Calculated properties

| Crystal | Space group | Case | Functional | Result | measured |
|---|---|---|---|---|---|
| full-Heusler HfNi2Sn | Fm-3m | (110) surface, 11.0 Å film | r²SCAN+rVV10 | calculated E_g 0.00 eV | bulk HfNi2Sn (Heusler, Fm-3m): band gap 0 eV (a metal, no gap) |
| tetragonal Nb8Au | I4/mmm | - | MS1 | density of electronic states g(E) within roughly 0.2 eV on either side of the Fermi level 0.858 states/eV per atom | - |
| tetragonal RhNiCu4 (110) surface | P4/mmm | 3.6 Å thick layer | DFT (LDA) | work function Φ 5.15 eV | - |
| orthorhombic AgAuSn8 | C222 | - | PET-OMAD-S (machine-learned potential) | formation enthalpy -0.06 eV atom⁻¹ | - |
| monoclinic CuCo2Ge2 | P2/c | Si_Ge (9-fold site), 1-in-12 replacement | PBEsol+DMFT | largest local d moment surviving at long times in the paramagnet 0.232 μ_B; instantaneous d-shell moment (maximum over sites) 1.379 μ_B | - |
| SrCa2Pd2 | P4/mbm | (100) surface, 3.9 Å film | DFT-r2SCAN | surface energy 0.66 J/m² | - |
| tetragonal SrYSe2F (100) surface | P4/nmm | 8.1 Å thick layer | HISS | conduction band minimum below the vacuum level 3.58 eV | - |
| trigonal Ti2NbAl3 (10-10) surface | P-3m1 | 7.8 Å thick layer | DFT-PBEsol | density of electronic states g(E) within roughly 0.2 eV on either side of the Fermi level 0.906 states/eV per atom | - |